crystal & symmetry & functional & formation energy [eV per atom] \\
\hline
rhombohedral KNa$_2$Au$_3$P$_2$ & R-3m, #166 & HSE & -0.47 \\